Simulation summary

- amorphous In-Ga-Zn oxide (In:Ga:Zn = 5:1:6), O atom (bonded to 3 In and 1 Zn; 3.71 Å from the defect) at interstitial H (charge -1; as a hydroxyl; nearest metals Zn at 2.4 Å, In at 2.4 Å, Zn at 2.4 Å, In at 2.5 Å and Zn at 2.9 Å): r²SCAN (remark: not checked against measurements; a learned potential made the glass; the structure isn't a minimum in HSE06; it may ionize in a larger cell; metals trap two of the electrons, and in HSE06 such forms are almost never as stable as charge +1; without the cell's charged background, about 0.2 eV higher per unit of positive charge; with the core hole its sign may differ) initial-state O 1s core-level shift (CLS) from the mean O binding energy in the defect-free film 0.16 eV, O 1s binding energy shift in the initial-state approximation, relative to the same atom without the defect 0.18 eV
- amorphous In-Ga oxide (In:Ga = 1:5), O atom (bonded to 1 In and 2 Ga; 2.22 Å from the defect) at an O vacancy holding one H (charge -1; as H on metal; the missing O was bonded to 1 In and 2 Ga; nearest metals Ga at 1.3 Å, Ga at 1.8 Å, In at 2.4 Å, Ga at 3.1 Å and Ga at 3.6 Å): r²SCAN (remark: not checked against measurements; a learned potential made the glass; the structure isn't a minimum in HSE06; it may ionize in a larger cell; metals trap two of the electrons, and in HSE06 such forms are almost never as stable as charge +1; without the cell's charged background, about 0.2 eV higher per unit of positive charge; with the core hole its sign may differ) initial-state O 1s core-level shift (CLS) from the mean O binding energy in the defect-free film -0.68 eV, O 1s binding energy shift in the initial-state approximation, relative to the same atom without the defect -0.29 eV
- a-In–Ga–Zn–O with cation ratio In:Ga:Zn = 4:1:1, O atom (bonded to 2 In and 1 Ga; 3.20 Å from the defect) at an O vacancy with one H 3.5 Å away (charge -1; as H on metal; the missing O was bonded to 2 In and 1 Ga; the metals nearest to the vacant site are In at 1.7 Å, In at 1.8 Å, In at 2.1 Å, In at 3.0 Å and In at 3.6 Å): r²SCAN (remark: not checked against measurements; a learned potential made the glass; it may ionize in a larger cell; metals trap two of the electrons, and in HSE06 such forms are almost never as stable as charge +1; without the cell's charged background, about 0.2 eV higher per unit of positive charge; with the core hole its sign may differ) initial-state O 1s core-level shift (CLS) from the mean O binding energy in the defect-free film -0.28 eV, O 1s binding energy shift in the initial-state approximation, relative to the same atom without the defect 0.05 eV
- amorphous oxide of In and Zn in the atomic ratio 1:3, O atom (bonded to 1 In and 3 Zn; 2.88 Å from the defect) at an O vacancy holding one H (charge +1; as H on metal; the missing O was bonded to 1 In and 3 Zn; nearest metals Zn at 1.8 Å, In at 2.1 Å, Zn at 2.5 Å, Zn at 2.6 Å and Zn at 2.9 Å): r²SCAN (remark: not checked against measurements; a learned potential made the glass; without the cell's charged background, about 0.2 eV higher per unit of positive charge; with the core hole its sign may differ) initial-state O 1s core-level shift (CLS) from the mean O binding energy in the defect-free film 0.42 eV, O 1s binding energy shift in the initial-state approximation, relative to the same atom without the defect -0.03 eV
- amorphous oxide of In and Zn in the atomic ratio 1:5, O atom (bonded to 2 In and 2 Zn; 3.48 Å from the defect) at interstitial H (charge -1; as H on metal; nearest metals Zn at 1.7 Å, Zn at 1.7 Å, Zn at 2.1 Å, Zn at 2.6 Å and In at 3.1 Å): r²SCAN (remark: not checked against measurements; a learned potential made the glass; usually not the lowest form at this charge; without the cell's charged background, about 0.2 eV higher per unit of positive charge; with the core hole its sign may differ) initial-state O 1s core-level shift (CLS) from the mean O binding energy in the defect-free film -0.06 eV, O 1s binding energy shift in the initial-state approximation, relative to the same atom without the defect -0.18 eV
- amorphous oxide of Ga and Zn in the atomic ratio 1:1, O atom (bonded to 2 Ga and 1 Zn; 3.22 Å from the defect) at an O vacancy holding one H (charge +1; as H on metal; the missing O was bonded to 1 Ga and 2 Zn; nearest metals Zn at 2.0 Å, Ga at 2.1 Å, Zn at 2.3 Å, Ga at 2.9 Å and Ga at 3.2 Å): r²SCAN (remark: not checked against measurements; a learned potential made the glass; without the cell's charged background, about 0.2 eV higher per unit of positive charge; with the core hole its sign may differ) initial-state O 1s core-level shift (CLS) from the mean O binding energy in the defect-free film -0.13 eV, O 1s binding energy shift in the initial-state approximation, relative to the same atom without the defect 0.20 eV
- amorphous oxide of In and Zn in the atomic ratio 5:1, O atom (bonded to 4 In; 3.49 Å from the defect) at an O vacancy with one H 2.3 Å away (charge -1; as H on metal; the missing O was bonded to 1 In and 2 Zn; the metals nearest to the vacant site are Zn at 1.5 Å, Zn at 1.6 Å, In at 1.8 Å, In at 3.0 Å and In at 3.7 Å): r²SCAN (remark: not checked against measurements; a learned potential made the glass; it may ionize in a larger cell; metals trap two of the electrons, and in HSE06 such forms are almost never as stable as charge +1; without the cell's charged background, about 0.2 eV higher per unit of positive charge; with the core hole its sign may differ) initial-state O 1s core-level shift (CLS) from the mean O binding energy in the defect-free film -0.12 eV, O 1s binding energy shift in the initial-state approximation, relative to the same atom without the defect -0.23 eV
- amorphous In-Ga-Zn oxide (In:Ga:Zn = 1:3:6), O atom (bonded to 1 In, 1 Ga and 2 Zn; to 1 In, 1 Ga and 1 Zn without the defect; 3.65 Å from the defect) at an O vacancy with one H 3.6 Å away (charge -1; as H on metal; the missing O was bonded to 4 Zn; the metals nearest to the vacant site are Zn at 1.6 Å, In at 1.6 Å, Zn at 1.9 Å, Zn at 3.3 Å and Zn at 3.5 Å): r²SCAN (remark: not checked against measurements; a learned potential made the glass; metals trap two of the electrons, and in HSE06 such forms are almost never as stable as charge +1; without the cell's charged background, about 0.2 eV higher per unit of positive charge; with the core hole its sign may differ) initial-state O 1s core-level shift (CLS) from the mean O binding energy in the defect-free film -0.24 eV, O 1s binding energy shift in the initial-state approximation, relative to the same atom without the defect 0.12 eV
- a-In–Ga–Zn–O with cation ratio In:Ga:Zn = 10:1:1, O atom (bonded to 3 In and 1 Ga; 3.93 Å from the defect) at an O vacancy with one H 2.6 Å away (charge -1; as H on metal; the missing O was bonded to 3 In; the metals nearest to the vacant site are In at 1.9 Å, In at 2.2 Å, In at 2.3 Å, In at 2.9 Å and Zn at 3.2 Å): r²SCAN (remark: not checked against measurements; a learned potential made the glass; it may ionize in a larger cell; metals trap two of the electrons, and in HSE06 such forms are almost never as stable as charge +1; without the cell's charged background, about 0.2 eV higher per unit of positive charge; with the core hole its sign may differ) initial-state O 1s core-level shift (CLS) from the mean O binding energy in the defect-free film 0.41 eV, O 1s binding energy shift in the initial-state approximation, relative to the same atom without the defect 0.06 eV
- a-In–Ga–Zn–O with cation ratio In:Ga:Zn = 1:3:2, O atom (bonded to 2 In, 1 Ga and 1 Zn; 2.82 Å from the defect) at interstitial H (charge +1; as a hydroxyl; nearest metals Zn at 2.3 Å, In at 2.6 Å, Ga at 2.8 Å, Zn at 2.9 Å and Ga at 2.9 Å): r²SCAN (remark: not checked against measurements; a learned potential made the glass; includes a lasting rearrangement of the glass; without the cell's charged background, about 0.2 eV higher per unit of positive charge; with the core hole its sign may differ) initial-state O 1s core-level shift (CLS) from the mean O binding energy in the defect-free film -0.21 eV, O 1s binding energy shift in the initial-state approximation, relative to the same atom without the defect 0.00 eV
- amorphous oxide of In and Ga in the atomic ratio 2:1, O atom (bonded to 3 In and 1 Ga; 3.24 Å from the defect) at interstitial H (charge -1; as a hydroxyl; nearest metals Ga at 2.3 Å, Ga at 2.4 Å, In at 2.6 Å, In at 2.8 Å and Ga at 3.0 Å): r²SCAN (remark: not checked against measurements; a learned potential made the glass; it may ionize in a larger cell; metals trap two of the electrons, and in HSE06 such forms are almost never as stable as charge +1; includes a lasting rearrangement of the glass; without the cell's charged background, about 0.2 eV higher per unit of positive charge; with the core hole its sign may differ) initial-state O 1s core-level shift (CLS) from the mean O binding energy in the defect-free film 0.15 eV, O 1s binding energy shift in the initial-state approximation, relative to the same atom without the defect 0.08 eV
- amorphous Ga2O3, O atom (bonded to 3 Ga; 2.76 Å from the defect) at interstitial H (charge +1; as a hydroxyl; nearest metals Ga at 2.4 Å, Ga at 2.4 Å, Ga at 2.5 Å, Ga at 2.5 Å and Ga at 2.6 Å): r²SCAN (remark: not checked against measurements; a learned potential made the glass; without the cell's charged background, about 0.2 eV higher per unit of positive charge; with the core hole its sign may differ) initial-state O 1s core-level shift (CLS) from the mean O binding energy in the defect-free film -0.55 eV, O 1s binding energy shift in the initial-state approximation, relative to the same atom without the defect 0.20 eV